With AM05, we obtain for a substitutional Si impurity at the P site in AgO7P2Sc (space group C2) (1 in every 6 substituted) a theoretical widest gap near the Fermi level of 3.293 eV and a theoretical gap between filled and empty levels of 0.000 eV.
With vdW-DF2, we obtain for the (11-20) surface of RbPtO6I (space group P312) (5.2 Å film) a theoretical smallest direct gap of 1.189 eV.
Calculations on the (110) surface of CsCl-type TcV (6.3 Å thick film) with r2SCAN+SOC yield a density of states within about 0.2 eV of the Fermi level of 0.831 states/eV per atom.
Calculations on B substituting for N in Ti3InN (space group R-3m) (1 in 7) with HSE06 hybrid DFT yield a substitution energy of 1.80 eV.
With r2SCAN meta-GGA, we obtain for the (100) surface of La2OSe2 (space group Cmc2_1) (4.2 Å thick film) an electron affinity of 2.92 eV.
With DFT (PBEsol), we obtain for La2Sc4Ge3O2 (space group I4/mmm) a volume of 19.6 Å³/atom.
With r2SCAN-L, we obtain for a substitutional Sb impurity at the Te site (site 3 of 4) in Cd3SeTe2 (space group Cm) (1 in every 12 substituted) (remark: doubtful: it includes the strain energy of another functional's geometry) a substitution energy of 1.72 eV.
Calculations on the (100) surface of Co2CuRu (space group I-4m2) (3.5 Å thick film) with r2SCAN meta-GGA yield a net magnetic moment of 1.49 μB/atom.
With DFT (PBEsol), we obtain for the (100) surface of Ba2SnBi2 (space group P4/mbm) (12.6 Å film) a work function of 2.89 eV.
Calculations on the (001) surface of Y5AuTe4 (space group I4/m) (12.1 Å film) with HSE06 hybrid DFT yield a theoretical band gap of 0.00 eV.
With PBEsol+SOC, we obtain for Y2Ir3Rh (space group R-3m) a density of states within about 0.4 eV of the Fermi level of 0.741 states/eV per atom.
With r2SCAN+rVV10, we obtain for Na3Li3Zn2NiO6 (space group P31m) a density of states within about 0.4 eV of the Fermi level of 0.185 states/eV per atom, a spin polarisation near the Fermi level of -99.98 % and a largest spin moment on one atom of 1.555 μB.